Simulation summary

Crystal & Symmetry & Method & Remark & ΔE$_{f}$ [eV/atom] \\
\hline
trigonal ordered Mg$_{0.5}$Zn$_{0.5}$S$_{0.875}$Se$_{0.125}$ & P3m1, trigonal & PET-OMat-S (machine-learned potential) & - & -1.08 \\
rhombohedral Pb3 S3 Se1 Sn1 & R3m, rhombohedral & AM05 & doubtful: it includes the strain energy of another functional's geometry & -0.48 \\